Calculated properties

ErPt2Al3 (space group P6/mmm), (11-20) slab by DFT-r2SCAN → E_surf 1.7 J m⁻²
Er2Sn2SiTe (space group Cmcm) by DFT-r2SCAN → ρ 8.06 g cm⁻³, energy above the convex hull of competing phases 60 meV per atom, electronic DOS g(E_F) 0.41 per eV per atom